Computed values

Task: estimate the r²SCAN+rVV10//rev-vdW-DF2 result for the conversion of surface-bound N(CH3)2 and H2O into surface-bound HN(CH3)2 and OH on Mo(111) (remark: not checked against measurements).
Answer: energy change of the surface reaction, each species adsorbed on its own -0.44 eV

Q: What does ωB97M-V//ωB97X-D3(BJ) give for the gas-phase dissociative ionization e⁻ + La(SiH3)Cl2 → La(SiH3)Cl⁺ + Cl + 2 e⁻ (remark: not checked against measurements)?
A: The thermochemical threshold Eth(0 K) is 11.10 eV.

Q: What does LAK on r²SCAN geometries give for a Ga atom (neighbours O at 1.85, 1.90, 1.93, 1.94 and 2.02 Å; nearest metal In at 3.02 Å; 2.66 Å from the defect) at interstitial H (charge 0; as H on metal; nearest metals In at 2.1 Å, Ga at 2.7 Å, In at 2.8 Å, In at 3.2 Å and Ga at 3.2 Å) in amorphous In-Ga mixed oxide with a molar In-to-Ga ratio of 2:1 (remark: a learned potential made the glass; the structure isn't a minimum in HSE06; this form is never the stable one in HSE06)?
A: The site-projected s spin magnetisation (PAW sphere) is -0.003 electrons, the spin-up minus spin-down p occupancy of the atom's PAW sphere is -0.003 electrons and the net spin of d character in the atom's projector augmented-wave sphere is 0.000 electrons.

Task: estimate the scalar-relativistic ωB97M-V result for a free pair of neutral boron atoms (lowest-lying state found, classical elastic scattering, repulsive part of the interaction, vs. relative kinetic energy) (remark: not checked against measurements).
Answer: σMT(E = 100 eV) 0.961 Å², σMT(E = 300 eV) 0.403 Å², σMT(E = 1000 eV) 0.136 Å² and σMT(E = 3000 eV) 0.0385 Å²

Q: What does ωB97X-D3(BJ) give for gaseous Si(OCH3)2(CH2CH2CH3)(OSiH2OSiH2OCH3)?
A: The total dipole moment is 1.02 D.

Q: What does r²SCAN+rVV10 give for polar orthorhombic (Pca21) Hf0.5Zr0.5O2 with Sr on 3.12% of the cation sites and compensating vacancies on 1.56% of the O sites ((001) film at -2% biaxial strain, one quasi-random Zr16Hf15SrO63 cell, single domain, axis 1 the long one and 3 along the polarization as counted from fluorite) (remark: not checked against measurements)?
A: The piezoelectric coefficient e33 is -0.97 C/m2, the piezoelectric coefficient e31 is -0.75 C/m2, the piezoelectric coefficient e32 is -1.83 C/m2, the piezoelectric coefficient e15 is -0.04 C/m2 and the piezoelectric coefficient e24 is 0.73 C/m2.

Q: What does r²SCAN+rVV10 give for SiH4(ads) on clean Al(111) (intact molecule, surface coverage 0.91 nm^-2) (remark: some Bader basins are ill defined)?
A: The adsorbate charge state from Bader charge analysis (net charge, electron gain negative) is -0.04 e.

Q: What does r²SCAN give for the polar Pca2₁ phase of HfO2 with 6.25 cat.% Sc and 6.25 cat.% Nb (zero stress, single Hf28Sc2Nb2O64 SQS, homogeneous polarization switching via Pbcm, O ions crossing the cation planes) (remark: the same calculation in r2SCAN+rVV10 missed its lab check; real films switch at far lower fields)?
A: The intrinsic Ec from the steepest slope of the path (forward) is 18.0 MV/cm and the Ec (intrinsic, max. path slope, backward) is 17.8 MV/cm.

Q: What does PBE0-D3(BJ)/SMD//B3LYP-D4 give for the Ge(OH)2F-OSiH3 + HF2⁻ reaction (aqueous, Ge-O cleavage, SiGe oxide cluster model) (1 M etchant, 3 more waters treated explicitly, associative channel) (remark: this method missed its lab check; in ωB97M-V/SMD it lies below a neighboring minimum, so is no barrier from that side)?
A: The Gibbs free energy of TS3 (H transfer) relative to the separated reactants at 25 °C is 1.5 kJ mol⁻¹.

Q: What does ωB97X-D3(BJ) give for the precursor complex in the gas-phase ligand metathesis of RuF5 with SiH2Cl2 giving RuClF4 and SiH2ClF (spin quartet)?
A: The distance between the Si and F atoms that become bonded in the reaction is 2.69 angstrom and the Mayer bond index of the Si-F bond that the reaction creates is 0.07.

Task: estimate the ωB97M-V//r²SCAN+rVV10 result for the ligand transfer F* + Al(CH3)3 → CH3* + AlF(CH3)2, which hands CH3 to a top Zr atom (originally bonded to 6 F) on ZrF4(100) in the β phase (surface unit cell of 1.54 nm²) (remark: not checked against measurements).
Answer: reactant adsorption energy before reaction (negative means binding) -1.33 eV, ΔEr from isolated reactants to desorbed products 0.24 eV, E(adsorbed products) − E(separated reactants) -1.67 eV and E_des(product) 1.92 eV

Task: estimate the HSE06 on r²SCAN geometries result for a Ga atom (bonded to 4 O; 3.84 Å from the defect) at an O vacancy holding one H (charge -1; as H on metal; the missing O was bonded to 3 In; nearest metals In at 2.0 Å, In at 2.2 Å, In at 2.3 Å, Ga at 3.2 Å and Zn at 3.6 Å) in InGaZnO4 (amorphous, low density, 4.75 g/cm³) (remark: such values missed their lab check; a learned potential made the glass; it may ionize in a larger cell; metals trap two of the electrons, and in HSE06 such forms are almost never as stable as charge +1).
Answer: C_Q (e²qQ/h) of ⁷¹Ga -23.8 MHz

Q: What does r²SCAN give for hexagonal SnZnY (space group No. 194) (after r2SCAN structural relaxation)?
A: The a-axis ρ₀λ figure of merit in the constant-mean-free-path approximation is 46.9 ×10⁻¹⁶ Ω m², the ρλ along the c axis at constant λ is 87.9 ×10⁻¹⁶ Ω m² and the resistivity times electron mean free path (same λ for all states, from the directional mean of the conductivity) is 55.6 ×10⁻¹⁶ Ω m².

Q: What does PBEsol ΔSCF on r²SCAN+rVV10 geometries give for an N atom (bonded to 3 Ru of the surface) of adsorbed atomic N on Ru(0001), with a full layer of H in fcc hollows (coverage 0.99 per nm²) (remark: not checked against measurements; at best metastable, as a reacted form is lower; a bond of the surface opens)?
A: The N 1s binding energy shift relative to N bonded to 3 H in gas-phase NH3, with the work function of the adsorbate-free surface added is -3.67 eV.

Q: What does HISS give for an unsaturated bond on a Si atom bonded to three O atoms, close to the interface of SiO2 on Si0.75Ge0.25(001) strained to match Si (3.6 Å into the amorphous SiO2 from interface 2, total charge 0, reaction: Si• + H2 → Si-H + H) (remark: one path at one site in one model; the same calculation in HSE06 missed its lab check)?
A: The ΔEIS vs. DB⁰ + H2(g) is 0.00 eV, the ETS − E(DB⁰) − E(H2, gas) is 0.48 eV and the reaction energy from isolated reactants to isolated products is 0.22 eV.

Q: What does rev-vdW-DF2//r²SCAN+rVV10 give for initially bare monoclinic ZrO2(-111), after adsorbing 5.3 HF per nm² (1.33 nm² cell) (remark: a rebuilt layer, which a real surface needn't reach)?
A: The ΔE_vac vs. the unmodified surface (referenced to the potential deep in the slab) is 0.00 eV.

Task: estimate the HSE06 on r²SCAN+rVV10 geometries result for a free-standing (010) film of 2 cation layers cut from polar orthorhombic (Pca21) Hf0.5Zr0.5O2 (polar axis c, Hf and Zr in alternate planes, bare) (remark: not checked against measurements; the film left that phase as it relaxed, and what it became depends on the search).
Answer: surface excess energy per unit area relative to the parent crystal, averaged over both sides 1.580 J/m^2, excess energy over the monoclinic bulk crystal (space group P21/c) 1376.4 meV per cation and magnitude of the vacuum-level step across the film 0.00 eV

Q: What does r²SCAN+rVV10//rev-vdW-DF2 give for the elementary step CH3CO* + * → CH3* + CO* on Ir(211) (remark: the same calculation in rev-vdW-DF2 missed its lab check)?
A: The forward activation barrier from the adsorbed reactant is 0.89 eV.

Task: estimate the rev-vdW-DF2 result for C2H6 on the mixed aluminum/nickel-terminated NiAl (110) surface (remark: this method missed its lab check).
Answer: adsorbate binding energy (negative = attractive) -0.19 eV and formation energy relative to CH4(g) and H2(g) 0.52 eV

Q: What does ωB97X-D3(BJ) give for the oxidative addition CuCl(g) + HI(g) → CuHClI(g)?
A: The ΔS_act at 298 K and 1 bar (triplet PES, separated reactants as reference) is -96.2 J/(mol K) and the zero-point component of ΔH‡ for the S = 1 pathway vs. separated reactants is -0.9 kJ mol⁻¹.

Task: estimate the DLPNO-CCSD(T)/CBS//B3LYP-D4 plus ωB97M-V/SMD solvation with no outer waters result for the formation of [NbF5(H2O)2] from [NbF4(OH)(H2O)] and HF in aqueous solution (remark: not checked against measurements, and ωB97M-V/SMD's mean absolute error on binding constants is 8.1 log units).
Answer: logarithm of the equilibrium constant (log_10 K) at 25 °C 1.2

Task: estimate the scalar-relativistic LDA result for the Fe–Hg pair (neutral atoms, isolated) (head-on approach along the lowest potential curve found, at the stated c.m. energy) (remark: not checked against measurements).
Answer: r_min at 1 eV 2.031 angstrom, r_min at 3 eV 1.882 angstrom, r_min at 10 eV 1.652 angstrom, r_min at 30 eV 1.402 angstrom, r_min at 100 eV 1.119 angstrom and r_min at 300 eV 0.877 angstrom

Q: What does PBEsol ΔSCF on HSE06 geometries give for a Ga atom (bonded to 4 O at 1.83 to 1.89 Å; 2.6 Å from the defect's centre; 0.8 Å into the amorphous InGaZnO4 from the interface) at an O vacancy with added 2 H (charge +4; 1.8 Å into the amorphous InGaZnO4 from the interface) in a stack of Al2O3 on InGaZnO4 (both amorphous) (remark: atoms' shifts narrowly missed their lab check; one small model of the interface; includes a wider rearrangement of the stack; atoms move off their sites; the passivant doesn't stay bonded at the defect; the defect has rebonded away from its first site)?
A: The ΔEB(Ga 2p) relative to the same atom in the defect-free system is 1.11 eV, the ΔEB^initial(Ga 2p) vs. the same atom without the defect is 1.11 eV and the screening part of the defect-induced Ga 2p core-level shift (same atom, with vs. without the defect) is 0.00 eV.

Q: What does r²SCAN + Boltzmann transport with electron-phonon scattering give for fluorite-type ScH2 (space group Fm-3m) (remark: this method missed its lab check)?
A: The phonon contribution to the electrical resistivity at 295 K is 14.7 μΩ·cm and the λ_mfp at 295 K, from ρλ/ρe-ph is 8.62 nm.

Q: What does r²SCAN on HSE06 geometries give for interstitial N in β-Ga2O3 (space group C2/m) (charge 0, spin 1/2, about C1 symmetry, nucleus: Ga with 6 O at 1.90 to 2.07 Å, 2.72 Å from the atom with the most spin)?
A: The ⁶⁹Ga quadrupole coupling constant is -13.0 MHz and the Voronoi spin population of the atom is 0.013 electrons.

Q: What does PBE0-D3(BJ)//ωB97X-D3(BJ) give for gaseous Sn(OH)4 (name: tetrahydroxotin) (remark: not checked against measurements)?
A: The vertical ionization energy is 11.15 eV, the adiabatic ionization potential is 10.41 eV, the VEA is 0.34 eV, the EA_ad is 1.06 eV and the vertical photodetachment energy of the anion is 2.69 eV.

Task: estimate the optB88-vdW//rev-vdW-DF2 result for SiCl2 adsorbed on the Si-terminated C54-TiSi2(111) surface precovered with 8.8 Si atoms/nm² (1.36 nm² surface supercell) (remark: the same calculation in rev-vdW-DF2 missed its lab check on clean surfaces).
Answer: adsorbate binding energy (negative = attractive) -1.83 eV and adsorption energy relative to that on the clean surface (positive = destabilized) 0.08 eV

Task: estimate the r²SCAN result for tetragonal Bi3PbIn4 (space group No. 140) (after r2SCAN structural relaxation) (remark: without dispersion, so weakly bound layers or chains may lie too far apart).
Answer: a-axis ρ₀λ figure of merit in the constant-mean-free-path approximation 17.9 ×10⁻¹⁶ Ω m², ρλ along the c axis at constant λ 55.0 ×10⁻¹⁶ Ω m² and resistivity times electron mean free path (same λ for all states, from the directional mean of the conductivity) 23.1 ×10⁻¹⁶ Ω m²

Q: What does HSE06 (relaxed in HSE06) give for N2 as a molecular interstitial in an amorphous In2O3 matrix (for EF at the CB minimum and a reservoir of N2 gas, at the edge of a void where it settles at charge 0 as undissociated N2, one N having zero metal coordination and its partner attached to In at 2.58 Å) (remark: a learned potential made the glass; not checked against measurements; without dispersion; one site in one model; includes a lasting rearrangement of the glass)?
A: The defect formation energy E^f[X^q] for q = 0 is 1.60 eV.

Task: estimate the HSE06 ΔSCF on r²SCAN geometries result for an In atom (neighbours O at 2.13, 2.14, 2.16 and 2.17 Å; H at 1.84 Å; nearest metal In at 3.17 Å; 1.84 Å from the defect) at an O vacancy holding two H (charge 0; as two H on metals; the missing O was bonded to 4 In; nearest metals In at 2.2 Å, In at 2.2 Å, In at 2.2 Å, In at 2.3 Å and In at 3.7 Å) in amorphous InGaZnO_x (In/Ga/Zn molar ratio 4/1/1) (remark: not checked against measurements; a learned potential made the glass; includes a lasting rearrangement of the glass).
Answer: indium 3d core-level binding energy minus its mean value in the film without defects 0.34 eV

Task: estimate the ωB97X-D3(BJ) result for gaseous SiHFI2⁻ (doublet, anion of: fluorodiiodosilane).
Answer: I-Si-I bond angle 157 degrees

Q: What does r²SCAN give for Ge_Mo in tetragonal MoSi2 (moly disilicide) (space group No. 139)?
A: The ΔV_rel, 225-site supercell is 7.2 Å^3, the separation between the defect atom and its nearest Si neighbour is 2.70 angstrom and the Q_Bader(Ge), defect atom is -0.05 e.